DFT results

Calculations on Pnma SrH2(100) on F-43m GaAs(110) with r²SCAN+rVV10 with HSE06 band edges yield a hole barrier from SrH2 into GaAs of -2.08 eV and an electron barrier from GaAs into SrH2 of 0.825 eV. With r²SCAN+rVV10 with HSE06 band edges, we obtain for P2/c ScNbO4 (010) deposited on R-3c AlF3 (01-12) a hole barrier from ScNbO4 into AlF3 of 3.03 eV and an electron barrier from AlF3 into ScNbO4 of -2.58 eV. With r²SCAN+rVV10 with HSE06 band edges, we obtain for Pnma Sr2Ge(100) on P63/mmc MoTe2(0001) a hole barrier from Sr2Ge into MoTe2 of 0.868 eV and an electron barrier from MoTe2 into Sr2Ge of 0.443 eV. Calculations on I-42m Cu2CdSiTe4 (001) deposited on Fm-3m BaO (100) with r²SCAN+rVV10 with HSE06 band edges yield a hole barrier from Cu2CdSiTe4 into BaO of 1.38 eV and an electron barrier from BaO into Cu2CdSiTe4 of -0.710 eV. Calculations on Pm-3m Na3OCl (100) deposited on Cmc2_1 BaZnF4 (010) with r²SCAN+rVV10 with HSE06 band edges yield a hole barrier from Na3OCl into BaZnF4 of 3.47 eV and an electron barrier from BaZnF4 into Na3OCl of -0.0321 eV. With r²SCAN+rVV10 with HSE06 band edges, we obtain for Fm-3m PbSe (110) deposited on P-43m Cu3TaS4 (110) a hole barrier from PbSe into Cu3TaS4 of 0.574 eV and an electron barrier from Cu3TaS4 into PbSe of -1.96 eV. Calculations on P63/mmc WS2(0001) on P-3m1 CaMg2N2(0001) with r²SCAN+rVV10 with HSE06 band edges yield a hole barrier from WS2 into CaMg2N2 of -0.470 eV and an electron barrier from CaMg2N2 into WS2 of -2.27 eV. Calculations on Pnma Sr3SiO (100) deposited on Pm-3m BaSnO3 (110) with r²SCAN+rVV10 with HSE06 band edges yield a hole barrier from Sr3SiO into BaSnO3 of 3.30 eV and an electron barrier from BaSnO3 into Sr3SiO of 1.40 eV. With r²SCAN+rVV10 with HSE06 band edges, we obtain for Pm-3m CsBr (110) deposited on I-42d CuGaS2 (110) a hole barrier from CsBr into CuGaS2 of -2.22 eV and an electron barrier from CuGaS2 into CsBr of 1.16 eV. Calculations on F-43m GaN (111)A deposited on P6_3/mmc InGaO3 (0001), lattice match 2 with r²SCAN+rVV10 with HSE06 band edges yield a hole barrier from GaN into InGaO3 of 0.349 eV and an electron barrier from InGaO3 into GaN of 0.0555 eV. With r²SCAN+rVV10 with HSE06 band edges, we obtain for I4/mcm CsN3 (110) deposited on C2/c VS4 (11-1) a hole barrier from CsN3 into VS4 of 0.580 eV and an electron barrier from VS4 into CsN3 of 4.42 eV. With r²SCAN+rVV10 with HSE06 band edges, we obtain for R-3m BaGeF6 (11-20) deposited on I4/mcm CsN3 (110) a hole barrier from BaGeF6 into CsN3 of -6.59 eV and an electron barrier from CsN3 into BaGeF6 of -3.44 eV. With r²SCAN+rVV10 with HSE06 band edges, we obtain for P-3m1 Rb2PtC2 (10-10) deposited on F-43m ZnTe (110) a hole barrier from Rb2PtC2 into ZnTe of 2.02 eV and an electron barrier from ZnTe into Rb2PtC2 of 1.47 eV. With r²SCAN+rVV10 with HSE06 band edges, we obtain for R-3m Ca2AsI(0001) on F-43m GaN(110), fit 2 a hole barrier from Ca2AsI into GaN of 0.652 eV and an electron barrier from GaN into Ca2AsI of -0.247 eV. With r²SCAN+rVV10 with HSE06 band edges, we obtain for Amm2 BaTiO3 (010) deposited on P6_3/mmc InGaO3 (11-20) a hole barrier from BaTiO3 into InGaO3 of 0.474 eV and an electron barrier from InGaO3 into BaTiO3 of 0.692 eV. Calculations on F-43m VFeSb (100) deposited on Fm-3m CoO (100) with r²SCAN+rVV10 with HSE06 band edges yield a hole barrier from VFeSb into CoO of 0.334 eV and an electron barrier from CoO into VFeSb of -1.83 eV. Calculations on Fm-3m SrO (100) deposited on Cmcm Ca3VN3 (100) with r²SCAN+rVV10 with HSE06 band edges yield a hole barrier from SrO into Ca3VN3 of -2.34 eV and an electron barrier from Ca3VN3 into SrO of 0.523 eV. Calculations on F-43m ZnSe (110) deposited on P2_1/c Ca3WO6 (001), lattice match 4 with r²SCAN+rVV10 with HSE06 band edges yield a hole barrier from ZnSe into Ca3WO6 of 1.76 eV and an electron barrier from Ca3WO6 into ZnSe of -0.519 eV. With r²SCAN+rVV10 with HSE06 band edges, we obtain for F-43m AlAs (110) deposited on P4_2/mnm GeO2 (110) a hole barrier from AlAs into GeO2 of 1.98 eV and an electron barrier from GeO2 into AlAs of 0.206 eV. Calculations on F-43m ZnS (110) deposited on Ia-3 Gd2O3 (110) with r²SCAN+rVV10 with HSE06 band edges (remark: 4f levels left out) yield a hole barrier from ZnS into Gd2O3 of 1.58 eV and an electron barrier from Gd2O3 into ZnS of -0.412 eV. Calculations on P-4m2 InGaAs2 (100) [zincblende (110)] deposited on P4/nmm LaCuOS (102) with r²SCAN+rVV10 with HSE06 band edges yield a hole barrier from InGaAs2 into LaCuOS of 0.746 eV and an electron barrier from LaCuOS into InGaAs2 of -1.55 eV. With r²SCAN+rVV10 with HSE06 band edges, we obtain for F-43m BeSe (110) deposited on Fm-3m Cs2ZrCl6 (110) a hole barrier from BeSe into Cs2ZrCl6 of 3.02 eV and an electron barrier from Cs2ZrCl6 into BeSe of 1.44 eV. With r²SCAN+rVV10 with HSE06 band edges, we obtain for Fm-3m Li2S (110) deposited on I-42d CuInS2 (110) a hole barrier from Li2S into CuInS2 of -1.30 eV and an electron barrier from CuInS2 into Li2S of 1.84 eV. Calculations on F-43m InSb(110) on C2/m In2Si2O7(010) with r²SCAN+rVV10 with HSE06 band edges yield a hole barrier from InSb into In2Si2O7 of 3.35 eV. With r²SCAN+rVV10 with HSE06 band edges, we obtain for P-3m1 CaMg2As2 (10-11) deposited on F-43m AlAs (110) a hole barrier from CaMg2As2 into AlAs of 0.610 eV and an electron barrier from AlAs into CaMg2As2 of 0.473 eV. Calculations on P-4m2 AlGaAs2(100) [zincblende (110)] on Pbam Ca2SnO4(010), fit 3 with r²SCAN+rVV10 with HSE06 band edges yield a hole barrier from AlGaAs2 into Ca2SnO4 of 2.55 eV and an electron barrier from Ca2SnO4 into AlGaAs2 of -0.174 eV. Calculations on Fm-3m CaS (100) deposited on P6_3/m LaBr3 (10-11) with r²SCAN+rVV10 with HSE06 band edges yield a hole barrier from CaS into LaBr3 of 1.31 eV and an electron barrier from LaBr3 into CaS of 0.303 eV. Calculations on Pnma YF3 (010) deposited on Pn-3m SiC2N4 (100) with r²SCAN+rVV10 with HSE06 band edges yield a hole barrier from YF3 into SiC2N4 of -3.90 eV and an electron barrier from SiC2N4 into YF3 of 0.848 eV. With r²SCAN+rVV10 with HSE06 band edges, we obtain for P4_2/mnm MgF2 (100) deposited on I-4 InPS4 (100), lattice match 2 a hole barrier from MgF2 into InPS4 of -4.06 eV and an electron barrier from InPS4 into MgF2 of 2.10 eV. With r²SCAN+rVV10 with HSE06 band edges, we obtain for Pnma BaCu2Se2(101) on R-3m Bi2Te2Se(0001) a hole barrier from BaCu2Se2 into Bi2Te2Se of 0.607 eV and an electron barrier from Bi2Te2Se into BaCu2Se2 of 2.00 eV. Calculations on Pn-3m Ag2O(110) on F-43m GaAs(110) with r²SCAN+rVV10 with HSE06 band edges yield a hole barrier from Ag2O into GaAs of -0.797 eV and an electron barrier from GaAs into Ag2O of -1.07 eV. With r²SCAN+rVV10 with HSE06 band edges, we obtain for Fm-3m LiH(100) on P42/mnm TiO2(100) a hole barrier from LiH into TiO2 of 1.46 eV and an electron barrier from TiO2 into LiH of 2.05 eV.